Computed values

* ZnSiBi2(11-20) (R3m, No. 160), 4.5 Å thick layer: PET-MAD-S 1.6 (machine-learned potential) E_surf 0.37 J/m²